Crystal & Symmetry & System & Functional & Deformation potential Ξ of the conduction band [eV] \\
\hline
ordered Hg$_{0.2}$Zn$_{0.8}$Te & Imm2 & temperature: 300, bands: hse06, carriers: electrons, doping: 19 & strained cells' levels (r2SCAN, without spin-orbit coupling) & 6.9 \\